Relaxed structures from a DFT study of the reaction O-H* + GeI4 → O-GeI3* + HI (first ligand exchange) on hydroxylated monoclinic HfO2(-111), with 2.3 terminal OH and 2.3 bridging OH per nm²

They can include metastable forms, forms that only their symmetry keeps from distorting, and reference structures, such as a clean host or a free molecule. Many lattices were held, and may come from another functional. Learned potentials proposed many of the starting structures, and made any amorphous part.

A slab (1 Ge, 12 H, 36 Hf, 4 I and 78 O atoms), relaxed in r2SCAN+rVV10 with the first 45 atoms held:
131
Lattice="11.8704 0 0 -4.9449 11.0328 0 0 0 27.5" pbc="T T F"
H 5.751 0.775 6.004
H 0.148 4.439 6
H 6.411 8.122 6.001
O 6.536 0.742 6.556
O 0.933 4.409 6.553
O 7.196 8.091 6.554
H 7.313 2.317 6.789
H 1.708 5.995 6.787
H -3.897 9.674 6.787
O 7.827 3.063 7.194
O 2.221 6.74 7.193
O -3.384 10.418 7.194
O 10.59 0.437 7.717
O 4.985 4.115 7.717
O -0.62 7.793 7.717
O 4.18 0.523 7.891
O -1.425 4.201 7.891
O 4.84 7.878 7.891
O 1.743 1.992 8.309
Hf 9.5 2.307 8.263
O 8.008 5.67 8.308
Hf 3.895 5.984 8.263
O 2.403 9.348 8.307
Hf -1.71 9.662 8.263
Hf 6.26 0.164 8.485
O 8.253 0.694 8.528
Hf 3.756 2.563 8.468
Hf 0.655 3.841 8.484
O 2.648 4.372 8.528
Hf -1.849 6.241 8.467
Hf 6.92 7.519 8.484
O -2.957 8.05 8.527
Hf 4.416 9.918 8.467
Hf 0.508 0.409 8.787
Hf 6.774 4.087 8.787
Hf 1.168 7.764 8.787
O 5.817 2.116 9.188
O 0.213 5.793 9.187
O 6.478 9.47 9.187
O -0.556 2.245 9.378
O 5.71 5.923 9.378
O 0.104 9.6 9.378
O 8.502 3.201 9.728
O 2.897 6.879 9.728
O -2.708 10.556 9.728
O 3.7 2.767 10.431
O -1.905 6.451 10.438
O 4.364 10.125 10.439
O 6.615 0.149 10.784
O 1.002 3.831 10.782
O 7.277 7.515 10.794
O 0.208 0.294 10.941
O 6.471 3.975 10.936
O 0.864 7.656 10.94
Hf 5.495 1.977 11.29
Hf -0.122 5.662 11.303
Hf 6.149 9.339 11.302
Hf -0.27 2.28 11.54
Hf 5.997 5.96 11.537
O 4.221 0.415 11.598
O -1.384 4.089 11.61
O 4.884 7.772 11.607
Hf 0.39 9.638 11.551
O 9.625 1.679 11.675
O 4.018 5.365 11.672
Hf 2.904 7.178 11.748
O -1.588 9.038 11.69
Hf -2.693 10.855 11.748
Hf 8.509 3.489 11.75
Hf 8.365 0.114 11.995
Hf 2.754 3.799 11.971
Hf -2.84 7.461 12
O 1.767 1.801 12.341
O 8.032 5.471 12.345
O 2.425 9.157 12.35
O 7.233 1.942 12.504
O 1.629 5.63 12.499
O -3.968 9.306 12.531
O 4.547 3.008 12.83
O -1.072 6.662 12.868
O 5.211 10.358 12.864
O -0.277 2.544 13.57
O 5.985 6.22 13.565
O 0.385 9.932 13.577
O 8.79 3.515 13.901
O 3.203 7.204 13.899
O -2.408 10.904 13.912
O 2.419 3.669 14.064
O -3.201 7.322 14.105
O 3.091 11.014 14.094
Hf 1.468 1.697 14.493
Hf 7.726 5.346 14.489
Hf 2.119 9.046 14.497
Hf -3.607 9.294 14.741
O 5.588 1.399 14.75
Hf 7.583 1.928 14.796
Hf 4.491 3.222 14.791
O -0.008 5.072 14.77
Hf 1.984 5.616 14.765
O 6.257 8.751 14.757
Hf 5.149 10.566 14.849
Hf -1.125 6.886 14.865
O 0.902 7.454 14.938
O 0.261 0.089 15.001
Hf -1.271 3.474 15.03
O 6.501 3.77 14.993
Hf 4.996 7.153 15.021
Hf -0.609 10.837 15.064
O -1.561 8.929 15.323
O 9.655 1.587 15.389
O 4.052 5.254 15.385
O 3.258 1.699 15.539
O -2.373 5.301 15.543
O 3.911 8.999 15.557
O 0.415 2.713 16.093
O 6.66 6.363 16.096
O 1.081 10.062 16.092
H 0.932 3.451 16.501
H 7.191 7.072 16.517
H 1.597 10.805 16.506
O 7.297 1.344 16.732
O 1.738 5.067 16.73
O -3.849 8.707 16.747
H 2.562 5.024 17.225
H 8.085 1.334 17.284
I -0.347 6.617 18.066
Ge -3.968 9.533 18.236
I 5.747 10.887 18.241
I -1.93 11.016 18.503
H -1.647 7.371 18.705
I 7.764 7.885 20.133

A slab (1 Ge, 12 H, 36 Hf, 4 I and 78 O atoms), relaxed in r2SCAN+rVV10 with the first 45 atoms held:
131
Lattice="11.8704 0 0 -4.9449 11.0328 0 0 0 27.5" pbc="T T F"
H 5.751 0.775 6.004
H 0.148 4.439 6
H 6.411 8.122 6.001
O 6.536 0.742 6.556
O 0.933 4.409 6.553
O 7.196 8.091 6.554
H 7.313 2.317 6.789
H 1.708 5.995 6.787
H -3.897 9.674 6.787
O 7.827 3.063 7.194
O 2.221 6.74 7.193
O -3.384 10.418 7.194
O 10.59 0.437 7.717
O 4.985 4.115 7.717
O -0.62 7.793 7.717
O 4.18 0.523 7.891
O -1.425 4.201 7.891
O 4.84 7.878 7.891
O 1.743 1.992 8.309
Hf 9.5 2.307 8.263
O 8.008 5.67 8.308
Hf 3.895 5.984 8.263
O 2.403 9.348 8.307
Hf -1.71 9.662 8.263
Hf 6.26 0.164 8.485
O 8.253 0.694 8.528
Hf 3.756 2.563 8.468
Hf 0.655 3.841 8.484
O 2.648 4.372 8.528
Hf -1.849 6.241 8.467
Hf 6.92 7.519 8.484
O -2.957 8.05 8.527
Hf 4.416 9.918 8.467
Hf 0.508 0.409 8.787
Hf 6.774 4.087 8.787
Hf 1.168 7.764 8.787
O 5.817 2.116 9.188
O 0.213 5.793 9.187
O 6.478 9.47 9.187
O -0.556 2.245 9.378
O 5.71 5.923 9.378
O 0.104 9.6 9.378
O 8.502 3.201 9.728
O 2.897 6.879 9.728
O -2.708 10.556 9.728
O 3.701 2.775 10.428
O -1.907 6.456 10.442
O 4.37 10.125 10.442
O 6.617 0.144 10.783
O 0.998 3.838 10.779
O 7.285 7.525 10.806
O 0.209 0.288 10.947
O 6.472 3.978 10.938
O 0.861 7.657 10.94
Hf 5.495 1.981 11.288
Hf -0.129 5.668 11.318
Hf 6.148 9.336 11.299
Hf -0.269 2.284 11.537
Hf 6.001 5.968 11.536
Hf 0.388 9.636 11.545
O 4.22 0.418 11.582
O -1.388 4.085 11.607
O 4.881 7.773 11.592
O 9.628 1.667 11.679
O 4.026 5.37 11.681
O -1.597 9.045 11.696
Hf -2.69 10.871 11.739
Hf 8.51 3.481 11.75
Hf 2.902 7.176 11.752
Hf 8.364 0.106 11.998
Hf 2.75 3.808 11.967
Hf -2.819 7.447 12.024
O 1.764 1.82 12.324
O 8.03 5.467 12.349
O 2.423 9.155 12.35
O 7.232 1.934 12.495
O 1.63 5.632 12.498
O -3.971 9.306 12.566
O 4.541 3.009 12.826
O -1.078 6.657 12.887
O 5.216 10.319 12.887
O -0.28 2.543 13.566
O 6.004 6.284 13.564
O 0.38 9.933 13.566
O 8.787 3.489 13.887
O 3.203 7.207 13.905
O -2.411 10.949 13.879
O 2.422 3.675 14.06
O -3.202 7.322 14.148
O 3.089 11.015 14.093
Hf 1.467 1.723 14.49
Hf 7.73 5.336 14.48
Hf 2.11 9.044 14.496
O 5.586 1.41 14.72
Hf -3.605 9.332 14.677
Hf 7.58 1.928 14.785
Hf 4.486 3.231 14.787
O -0.017 5.073 14.768
Hf 1.97 5.617 14.79
Hf -1.129 6.877 14.95
O 0.895 7.46 14.941
O 6.301 8.768 14.934
Hf 5.148 10.573 14.866
O 0.271 0.102 15.005
Hf -1.272 3.469 15.036
O 6.493 3.772 14.961
Hf 4.991 7.15 15.034
Hf -0.609 10.859 15.035
O -1.62 8.995 15.296
O 9.649 1.576 15.4
O 4.068 5.267 15.377
O 3.262 1.699 15.548
O 9.483 5.249 15.515
O 3.905 9.001 15.546
O 0.413 2.713 16.088
O 6.644 6.303 16.113
O 1.059 10.081 16.079
H 0.932 3.466 16.493
H 1.572 10.816 16.508
H 7.175 6.93 16.624
O 7.265 1.379 16.728
O 1.752 4.951 16.692
O -3.684 8.77 16.969
H 2.538 4.928 17.246
H -2.809 8.284 17.172
H 8.024 1.428 17.316
I -1.014 7.036 17.947
I 5.608 10.786 18.154
Ge -4.025 9.692 18.484
I 2.79 0.302 18.69
I 7.655 8.117 20.399

A slab (1 Ge, 12 H, 36 Hf, 4 I and 78 O atoms), relaxed in r2SCAN+rVV10 with the first 45 atoms held:
131
Lattice="11.8704 0 0 -4.9449 11.0328 0 0 0 27.5" pbc="T T F"
H 5.751 0.775 6.004
H 0.148 4.439 6
H 6.411 8.122 6.001
O 6.536 0.742 6.556
O 0.933 4.409 6.553
O 7.196 8.091 6.554
H 7.313 2.317 6.789
H 1.708 5.995 6.787
H -3.897 9.674 6.787
O 7.827 3.063 7.194
O 2.221 6.74 7.193
O -3.384 10.418 7.194
O 10.59 0.437 7.717
O 4.985 4.115 7.717
O -0.62 7.793 7.717
O 4.18 0.523 7.891
O -1.425 4.201 7.891
O 4.84 7.878 7.891
O 1.743 1.992 8.309
Hf 9.5 2.307 8.263
O 8.008 5.67 8.308
Hf 3.895 5.984 8.263
O 2.403 9.348 8.307
Hf -1.71 9.662 8.263
Hf 6.26 0.164 8.485
O 8.253 0.694 8.528
Hf 3.756 2.563 8.468
Hf 0.655 3.841 8.484
O 2.648 4.372 8.528
Hf -1.849 6.241 8.467
Hf 6.92 7.519 8.484
O -2.957 8.05 8.527
Hf 4.416 9.918 8.467
Hf 0.508 0.409 8.787
Hf 6.774 4.087 8.787
Hf 1.168 7.764 8.787
O 5.817 2.116 9.188
O 0.213 5.793 9.187
O 6.478 9.47 9.187
O -0.556 2.245 9.378
O 5.71 5.923 9.378
O 0.104 9.6 9.378
O 8.502 3.201 9.728
O 2.897 6.879 9.728
O -2.708 10.556 9.728
O 3.701 2.775 10.428
O -1.907 6.456 10.442
O 4.37 10.125 10.441
O 6.617 0.144 10.783
O 0.998 3.838 10.779
O 7.285 7.525 10.806
O 0.209 0.288 10.947
O 6.472 3.978 10.938
O 0.861 7.657 10.94
Hf 5.495 1.981 11.288
Hf -0.129 5.668 11.318
Hf 6.149 9.335 11.299
Hf -0.269 2.285 11.538
Hf 6 5.968 11.536
Hf 0.388 9.636 11.544
O 4.22 0.418 11.582
O -1.388 4.085 11.607
O 4.88 7.773 11.592
O 9.628 1.667 11.679
O 4.026 5.369 11.681
O -1.597 9.045 11.696
Hf -2.691 10.871 11.74
Hf 8.511 3.482 11.75
Hf 2.902 7.174 11.752
Hf 8.365 0.106 11.997
Hf 2.75 3.806 11.968
Hf -2.818 7.447 12.025
O 1.764 1.82 12.325
O 8.03 5.469 12.349
O 2.422 9.154 12.35
O 7.232 1.934 12.494
O 1.629 5.63 12.499
O -3.971 9.306 12.567
O 4.541 3.007 12.827
O -1.078 6.657 12.888
O 5.218 10.32 12.886
O -0.278 2.544 13.567
O 6.004 6.284 13.564
O 0.38 9.934 13.565
O 8.789 3.491 13.886
O 3.201 7.204 13.903
O -2.413 10.95 13.881
O 2.423 3.673 14.062
O -3.201 7.323 14.15
O 3.089 11.015 14.092
Hf 1.467 1.723 14.494
Hf 7.731 5.337 14.48
Hf 2.109 9.042 14.493
O 5.588 1.41 14.728
Hf -3.606 9.333 14.679
Hf 7.583 1.929 14.782
Hf 4.487 3.23 14.788
O -0.017 5.074 14.771
Hf 1.969 5.617 14.79
O 0.894 7.46 14.941
O 6.299 8.767 14.933
Hf 5.147 10.573 14.866
O 0.27 0.101 15.014
Hf -1.271 3.469 15.038
O 6.494 3.773 14.959
Hf -1.13 6.877 14.952
Hf 4.991 7.149 15.033
Hf -0.609 10.859 15.035
O -1.622 8.999 15.302
O 9.655 1.576 15.392
O 4.068 5.266 15.378
O 9.482 5.249 15.518
O 3.901 8.998 15.538
O 3.263 1.697 15.553
O 0.413 2.715 16.09
O 6.643 6.303 16.112
O 1.061 10.082 16.08
H 0.932 3.472 16.491
H 1.575 10.813 16.509
H 7.177 6.931 16.62
O 7.289 1.383 16.726
O 1.754 4.945 16.692
O -3.695 8.762 16.97
H 2.544 4.915 17.24
H -2.814 8.288 17.184
H 8.055 1.439 17.303
I -1.011 7.051 17.947
I 5.492 10.654 18.153
Ge -4.093 9.657 18.486
I 2.634 0.352 18.717
I 7.629 8.057 20.384

A slab (1 Ge, 12 H, 36 Hf, 4 I and 78 O atoms), relaxed in r2SCAN+rVV10 with the first 45 atoms held:
131
Lattice="11.8704 0 0 -4.9449 11.0328 0 0 0 27.5" pbc="T T F"
H 5.751 0.775 6.004
H 0.148 4.439 6
H 6.411 8.122 6.001
O 6.536 0.742 6.556
O 0.933 4.409 6.553
O 7.196 8.091 6.554
H 7.313 2.317 6.789
H 1.708 5.995 6.787
H -3.897 9.674 6.787
O 7.827 3.063 7.194
O 2.221 6.74 7.193
O -3.384 10.418 7.194
O 10.59 0.437 7.717
O 4.985 4.115 7.717
O -0.62 7.793 7.717
O 4.18 0.523 7.891
O -1.425 4.201 7.891
O 4.84 7.878 7.891
O 1.743 1.992 8.309
Hf 9.5 2.307 8.263
O 8.008 5.67 8.308
Hf 3.895 5.984 8.263
O 2.403 9.348 8.307
Hf -1.71 9.662 8.263
Hf 6.26 0.164 8.485
O 8.253 0.694 8.528
Hf 3.756 2.563 8.468
Hf 0.655 3.841 8.484
O 2.648 4.372 8.528
Hf -1.849 6.241 8.467
Hf 6.92 7.519 8.484
O -2.957 8.05 8.527
Hf 4.416 9.918 8.467
Hf 0.508 0.409 8.787
Hf 6.774 4.087 8.787
Hf 1.168 7.764 8.787
O 5.817 2.116 9.188
O 0.213 5.793 9.187
O 6.478 9.47 9.187
O -0.556 2.245 9.378
O 5.71 5.923 9.378
O 0.104 9.6 9.378
O 8.502 3.201 9.728
O 2.897 6.879 9.728
O -2.708 10.556 9.728
O 3.704 2.767 10.432
O -1.907 6.446 10.431
O 4.362 10.128 10.44
O 6.617 0.148 10.796
O 1.007 3.827 10.774
O 7.272 7.518 10.791
O 0.207 0.295 10.942
O 6.472 3.975 10.938
O 0.862 7.658 10.939
Hf 5.5 1.978 11.292
Hf -0.111 5.653 11.286
Hf 6.136 9.343 11.301
Hf -0.269 2.28 11.538
Hf 5.996 5.962 11.543
O 4.224 0.415 11.597
O -1.386 4.089 11.592
O 4.881 7.767 11.603
Hf 0.387 9.64 11.569
O 9.629 1.675 11.691
O 4.025 5.365 11.68
O -1.596 9.039 11.685
Hf -2.687 10.863 11.745
Hf 8.512 3.489 11.751
Hf 2.901 7.175 11.752
Hf 8.367 0.108 12.009
Hf 2.757 3.802 11.971
Hf -2.849 7.463 11.976
O 1.773 1.803 12.338
O 8.029 5.472 12.342
O 2.417 9.153 12.356
O 7.239 1.945 12.513
O 1.627 5.63 12.487
O -3.975 9.314 12.526
O 4.551 3.005 12.832
O -1.068 6.671 12.832
O 5.198 10.314 12.879
O -0.268 2.579 13.556
O 6.004 6.257 13.582
O 0.356 9.903 13.604
O 8.805 3.539 13.909
O 3.199 7.187 13.904
O -2.376 10.894 13.919
O 2.429 3.682 14.056
O -3.197 7.334 14.078
O 3.086 11.011 14.102
Hf 1.472 1.711 14.482
Hf 7.744 5.354 14.491
Hf 2.111 9.036 14.497
O -0.01 5.069 14.733
Hf -3.628 9.325 14.683
O 5.588 1.394 14.771
Hf 7.589 1.929 14.799
Hf 4.493 3.229 14.793
Hf 1.984 5.608 14.795
Hf -1.111 6.873 14.794
O 0.24 0.116 14.874
O 6.297 8.76 14.877
Hf 5.143 10.573 14.88
Hf -1.259 3.473 15.031
O 6.509 3.768 14.962
Hf 4.992 7.15 15.046
O 0.895 7.442 14.988
Hf -0.605 10.854 15.128
O 9.659 1.59 15.371
O 4.056 5.259 15.401
O -1.571 8.872 15.363
O 3.255 1.713 15.521
O 3.906 8.974 15.534
O -2.35 5.339 15.57
O 0.419 2.707 16.079
O 6.658 6.311 16.093
O 1.126 10.059 16.083
H 0.936 3.451 16.496
H 1.636 10.797 16.513
O 7.318 1.351 16.734
O 1.696 5.003 16.713
H -2.604 8.938 16.806
H 7.113 6.666 16.872
O -3.551 9.213 16.856
H 8.087 1.352 17.311
H 2.469 4.983 17.286
I 5.685 10.555 18.046
I -1.391 10.926 18.348
Ge -3.772 9.747 18.7
I 8.216 7.255 19.346
I -3.985 10.741 21.129

A slab (1 Ge, 12 H, 36 Hf, 4 I and 78 O atoms), relaxed in r2SCAN+rVV10 with the first 45 atoms held:
131
Lattice="11.8704 0 0 -4.9449 11.0328 0 0 0 27.5" pbc="T T F"
H 5.751 0.775 6.004
H 0.148 4.439 6
H 6.411 8.122 6.001
O 6.536 0.742 6.556
O 0.933 4.409 6.553
O 7.196 8.091 6.554
H 7.313 2.317 6.789
H 1.708 5.995 6.787
H -3.897 9.674 6.787
O 7.827 3.063 7.194
O 2.221 6.74 7.193
O -3.384 10.418 7.194
O 10.59 0.437 7.717
O 4.985 4.115 7.717
O -0.62 7.793 7.717
O 4.18 0.523 7.891
O -1.425 4.201 7.891
O 4.84 7.878 7.891
O 1.743 1.992 8.309
Hf 9.5 2.307 8.263
O 8.008 5.67 8.308
Hf 3.895 5.984 8.263
O 2.403 9.348 8.307
Hf -1.71 9.662 8.263
Hf 6.26 0.164 8.485
O 8.253 0.694 8.528
Hf 3.756 2.563 8.468
Hf 0.655 3.841 8.484
O 2.648 4.372 8.528
Hf -1.849 6.241 8.467
Hf 6.92 7.519 8.484
O -2.957 8.05 8.527
Hf 4.416 9.918 8.467
Hf 0.508 0.409 8.787
Hf 6.774 4.087 8.787
Hf 1.168 7.764 8.787
O 5.817 2.116 9.188
O 0.213 5.793 9.187
O 6.478 9.47 9.187
O -0.556 2.245 9.378
O 5.71 5.923 9.378
O 0.104 9.6 9.378
O 8.502 3.201 9.728
O 2.897 6.879 9.728
O -2.708 10.556 9.728
O 3.7 2.765 10.435
O -1.907 6.443 10.433
O 4.361 10.124 10.438
O 6.614 0.15 10.786
O 1.005 3.826 10.781
O 7.27 7.51 10.785
O 0.207 0.297 10.939
O 6.471 3.975 10.937
O 0.866 7.655 10.936
Hf 5.493 1.978 11.293
Hf -0.115 5.656 11.292
Hf 6.147 9.338 11.3
Hf -0.27 2.278 11.542
Hf 5.996 5.957 11.541
Hf 0.391 9.635 11.542
O 4.224 0.414 11.612
O -1.382 4.09 11.617
O 4.884 7.769 11.617
O 9.624 1.683 11.679
O 4.019 5.361 11.674
O -1.588 9.041 11.677
Hf 8.509 3.495 11.752
Hf 2.905 7.173 11.751
Hf -2.699 10.852 11.752
Hf 8.364 0.115 11.995
Hf 2.754 3.796 11.98
Hf -2.853 7.473 11.982
O 8.03 5.476 12.348
O 1.767 1.798 12.351
O 2.424 9.152 12.353
O 7.237 1.948 12.507
O 1.63 5.626 12.498
O -3.974 9.307 12.512
O 4.55 3.011 12.838
O -1.058 6.689 12.836
O 5.208 10.358 12.859
O -0.278 2.534 13.571
O 5.985 6.216 13.573
O 0.376 9.898 13.574
O 8.793 3.534 13.915
O 3.189 7.197 13.912
O -2.409 10.893 13.924
O 2.424 3.66 14.075
O -3.185 7.332 14.075
O 3.082 11.01 14.091
Hf 1.462 1.689 14.503
Hf 7.73 5.365 14.507
Hf 2.116 9.036 14.501
O 5.589 1.396 14.74
O -0.016 5.072 14.719
Hf 7.586 1.93 14.796
Hf 4.495 3.221 14.801
Hf 1.979 5.606 14.79
Hf -1.117 6.889 14.8
O 6.251 8.752 14.767
Hf -3.624 9.285 14.79
Hf 5.149 10.57 14.84
O 0.243 0.095 14.998
Hf -1.267 3.475 15.026
O 6.505 3.774 15
Hf 5 7.143 15.035
O 0.895 7.447 14.997
Hf -0.603 10.826 15.04
O 9.656 1.583 15.384
O 4.05 5.249 15.399
O -1.548 8.921 15.379
O 3.266 1.686 15.568
O -2.344 5.342 15.567
O 3.898 8.999 15.556
O 0.408 2.726 16.085
O 6.675 6.385 16.092
O 1.074 10.07 16.094
H 0.924 3.481 16.487
H 7.204 7.134 16.491
H 1.591 10.826 16.49
O 7.304 1.326 16.723
O 1.685 5.006 16.716
O -3.858 8.619 16.712
H -3.02 8.528 17.179
H 8.091 1.297 17.276
H 2.466 4.974 17.276
I 5.222 10.106 18.229
I 2.202 0.571 18.32
Ge -4.512 10.348 19.589
I 8.142 8.058 20.259
I -0.14 0.628 21.657

A slab (1 Ge, 12 H, 36 Hf, 4 I and 78 O atoms), relaxed in r2SCAN+rVV10 with the first 45 atoms held:
131
Lattice="11.8704 0 0 -4.9449 11.0328 0 0 0 27.5" pbc="T T F"
H 5.751 0.775 6.004
H 0.148 4.439 6
H 6.411 8.122 6.001
O 6.536 0.742 6.556
O 0.933 4.409 6.553
O 7.196 8.091 6.554
H 7.313 2.317 6.789
H 1.708 5.995 6.787
H -3.897 9.674 6.787
O 7.827 3.063 7.194
O 2.221 6.74 7.193
O -3.384 10.418 7.194
O 10.59 0.437 7.717
O 4.985 4.115 7.717
O -0.62 7.793 7.717
O 4.18 0.523 7.891
O -1.425 4.201 7.891
O 4.84 7.878 7.891
O 1.743 1.992 8.309
Hf 9.5 2.307 8.263
O 8.008 5.67 8.308
Hf 3.895 5.984 8.263
O 2.403 9.348 8.307
Hf -1.71 9.662 8.263
Hf 6.26 0.164 8.485
O 8.253 0.694 8.528
Hf 3.756 2.563 8.468
Hf 0.655 3.841 8.484
O 2.648 4.372 8.528
Hf -1.849 6.241 8.467
Hf 6.92 7.519 8.484
O -2.957 8.05 8.527
Hf 4.416 9.918 8.467
Hf 0.508 0.409 8.787
Hf 6.774 4.087 8.787
Hf 1.168 7.764 8.787
O 5.817 2.115 9.188
O 0.213 5.793 9.187
O 6.478 9.47 9.187
O -0.555 2.245 9.378
O 5.71 5.923 9.378
O 0.105 9.6 9.378
O 8.502 3.201 9.728
O 2.897 6.879 9.728
O -2.708 10.556 9.728
O 3.698 2.766 10.435
O -1.906 6.447 10.437
O 4.361 10.12 10.434
O 6.61 0.152 10.782
O 1.004 3.83 10.783
O 7.275 7.506 10.788
O 0.207 0.297 10.937
O 6.471 3.975 10.937
O 0.865 7.654 10.939
Hf 5.49 1.979 11.293
Hf -0.118 5.66 11.299
Hf 6.154 9.334 11.294
Hf -0.27 2.279 11.539
Hf 5.998 5.956 11.541
O 4.223 0.414 11.612
O -1.383 4.09 11.618
O 4.887 7.769 11.62
Hf 0.389 9.636 11.553
O 9.622 1.684 11.673
O 4.018 5.361 11.671
Hf 2.906 7.172 11.749
O -1.585 9.038 11.685
Hf 8.509 3.493 11.752
Hf -2.696 10.852 11.753
Hf 8.358 0.118 11.981
Hf 2.752 3.798 11.98
Hf -2.845 7.467 11.995
O 1.764 1.799 12.347
O 2.429 9.154 12.344
O 8.032 5.471 12.352
O 7.231 1.947 12.507
O 1.629 5.629 12.503
O -3.967 9.306 12.509
O 4.548 3.009 12.841
O 5.209 10.369 12.835
O -1.06 6.677 12.856
O -0.282 2.536 13.57
O 5.98 6.195 13.573
O 0.382 9.902 13.582
O 8.791 3.519 13.915
O 3.196 7.203 13.912
O -2.406 10.904 13.927
O 2.419 3.665 14.072
O -3.19 7.32 14.092
O 3.089 11.013 14.077
Hf 1.462 1.691 14.501
Hf 7.725 5.355 14.506
Hf 2.129 9.037 14.491
O 6.249 8.747 14.708
O 5.583 1.397 14.759
Hf 7.581 1.924 14.798
Hf 4.487 3.224 14.804
O -0.017 5.07 14.759
Hf 1.977 5.609 14.793
Hf -1.12 6.89 14.836
Hf -3.623 9.288 14.781
Hf 5.152 10.565 14.8
O 0.237 0.097 14.992
Hf -1.269 3.462 15.03
O 6.503 3.768 15.014
Hf 5.003 7.15 15.025
O 0.902 7.45 14.99
Hf -0.61 10.831 15.069
O -1.558 8.923 15.35
O 9.656 1.569 15.404
O 4.051 5.251 15.4
O 3.246 1.701 15.571
O -2.359 5.309 15.578
O 3.928 9.016 15.566
O 0.409 2.714 16.098
O 6.676 6.4 16.092
O 1.117 10.051 16.066
H 0.932 3.47 16.486
H 7.189 7.166 16.475
H 1.625 10.809 16.472
O 7.309 1.307 16.727
O 1.713 4.999 16.724
O 7.927 8.709 16.707
H 2.521 4.955 17.243
H 8.113 1.258 17.252
H -3.167 8.649 17.273
I -1.101 6.833 18.188
I -1.209 11.014 18.289
I 2.368 8.909 19.057
Ge -0.124 8.915 19.254
I -0.772 8.863 21.682

A slab (1 Ge, 12 H, 36 Hf, 4 I and 78 O atoms), relaxed in r2SCAN+rVV10 with the first 45 atoms held:
131
Lattice="11.8704 0 0 -4.9449 11.0328 0 0 0 27.5" pbc="T T F"
H 5.751 0.775 6.004
H 0.148 4.439 6
H 6.411 8.122 6.001
O 6.536 0.742 6.556
O 0.933 4.409 6.553
O 7.196 8.091 6.554
H 7.313 2.317 6.789
H 1.708 5.995 6.787
H -3.897 9.674 6.787
O 7.827 3.063 7.194
O 2.221 6.74 7.193
O -3.384 10.418 7.194
O 10.59 0.437 7.717
O 4.985 4.115 7.717
O -0.62 7.793 7.717
O 4.18 0.523 7.891
O -1.425 4.201 7.891
O 4.84 7.878 7.891
O 1.743 1.992 8.309
Hf 9.5 2.307 8.263
O 8.008 5.67 8.308
Hf 3.895 5.984 8.263
O 2.403 9.348 8.307
Hf -1.71 9.662 8.263
Hf 6.26 0.164 8.485
O 8.253 0.694 8.528
Hf 3.756 2.563 8.468
Hf 0.655 3.841 8.484
O 2.648 4.372 8.528
Hf -1.849 6.241 8.467
Hf 6.92 7.519 8.484
O -2.957 8.05 8.527
Hf 4.416 9.918 8.467
Hf 0.508 0.409 8.787
Hf 6.774 4.087 8.787
Hf 1.168 7.764 8.787
O 5.817 2.115 9.188
O 0.213 5.793 9.187
O 6.478 9.47 9.187
O -0.555 2.245 9.378
O 5.71 5.923 9.378
O 0.105 9.6 9.378
O 8.502 3.201 9.728
O 2.897 6.879 9.728
O -2.708 10.556 9.728
O 3.699 2.766 10.434
O -1.905 6.444 10.435
O 4.36 10.123 10.436
O 6.613 0.149 10.785
O 1.006 3.83 10.782
O 7.27 7.507 10.786
O 0.206 0.298 10.938
O 6.47 3.978 10.938
O 0.867 7.652 10.938
Hf 5.493 1.978 11.293
Hf -0.114 5.657 11.293
Hf 6.148 9.336 11.297
Hf -0.269 2.279 11.54
Hf 0.392 9.634 11.54
O 4.225 0.412 11.613
O -1.381 4.093 11.617
Hf 5.994 5.96 11.554
O 4.883 7.768 11.615
O 9.625 1.685 11.681
O 4.017 5.361 11.678
O -1.587 9.038 11.675
Hf 8.508 3.498 11.751
Hf 2.908 7.172 11.754
Hf -2.699 10.85 11.751
Hf 8.364 0.118 11.99
Hf 2.754 3.794 11.981
Hf -2.852 7.473 11.983
O 1.768 1.795 12.347
O 8.028 5.479 12.35
O 2.427 9.15 12.354
O 7.237 1.953 12.501
O 1.63 5.626 12.508
O -3.975 9.304 12.508
O 4.546 3.008 12.836
O -1.055 6.686 12.843
O 5.207 10.356 12.849
O -0.271 2.547 13.568
O 5.978 6.222 13.589
O 0.374 9.885 13.571
O 8.795 3.533 13.914
O 3.197 7.195 13.926
O -2.405 10.885 13.914
O 2.422 3.652 14.077
O -3.179 7.338 14.078
O 3.083 11.024 14.081
Hf 1.469 1.686 14.499
Hf 7.727 5.366 14.503
Hf 2.119 9.038 14.5
O 5.59 1.391 14.726
O -0.008 5.077 14.749
Hf 7.584 1.934 14.796
Hf 4.491 3.207 14.801
Hf 1.987 5.603 14.789
Hf -1.114 6.894 14.807
O 6.25 8.752 14.777
Hf -3.624 9.285 14.789
Hf 5.144 10.571 14.826
O 0.246 0.099 14.971
Hf -1.266 3.481 15.019
O 6.502 3.771 14.998
O 0.904 7.445 15.014
Hf -0.602 10.826 15.032
Hf 4.996 7.152 15.078
O 9.66 1.593 15.392
O 4.054 5.226 15.394
O -1.553 8.928 15.4
O 3.906 9.031 15.526
O 3.259 1.663 15.573
O -2.341 5.345 15.563
O 0.396 2.703 16.097
O 6.713 6.383 16.086
O 1.074 10.071 16.091
H 0.916 3.462 16.486
H 7.227 7.133 16.491
H 1.591 10.829 16.484
O 7.291 1.329 16.719
O 1.722 4.971 16.725
O -3.89 8.685 16.727
H 2.544 4.797 17.194
H -3.083 8.635 17.249
H 8.067 1.263 17.285
I 5.701 11.021 18.064
I 3.987 7.187 18.319
Ge 5.354 8.97 19.504
I 7.537 7.982 20.241
I 4.043 9.677 21.527
